Calculated properties

Formula & Symmetry & System & Method & Remark & Result \\
\hline
Be2CuInS4 & I-42m & on the lattice of Be2CuGaS4 & GW (G0W0@PBEsol) & - & calculated smallest direct gap 2.893 eV \\
D03 Mg3Y & Fm-3m & - & HSEsol & doubtful: the k-mesh, or the interpolation on it, may be too coarse & density of states within about 0.2 eV of the Fermi level 0.372 states/eV per atom; mean Fermi velocity 7.845 10⁵ m/s \\